r²SCAN+U gives hexagonal Zn2Ni2O3(O2) (#194) a volume per atom of 9.6 A^3/atom.

r²SCAN+rVV10 gives hexagonal LaBi3O6 (#191) a heat of formation of -1.87 eV/atom.

DFT-r2SCAN predicts that Ga2Al4O7 (P-3) has a heat of formation of -2.63 eV/atom.

DFT-r2SCAN predicts that orthorhombic K3SrNb2Mo2O12 (#43) has a heat of formation of -2.62 eV/atom.